Computed values

We ran r2SCAN on Ag2In4Ga (C2/m) and found that its width of the hyperbolic region is 0.00 eV and its average interband ε₂ between 800 and 2500 nm is 75.
When orthorhombic CrNiRhRu (Pmmm, orthorhombic) is calculated with r2SCAN, the distance between the nearest chromium and ruthenium atoms is 2.61 Å and the distance between the nearest nickel and rhodium atoms is 2.61 Å.
When orthorhombic Ge$_{2}$Mg$_{2}$NiRh (Ibam, orthorhombic) is calculated with r2SCAN, the number of 4p electrons per germanium atom in filled states is 3.5 and the occupied Ge 4p band center relative to the Fermi level is -3.49 eV.
When Ca(HF2)F (Cmce) is calculated with r2SCAN, the energy separation between the two highest valence bands is 0.00 eV.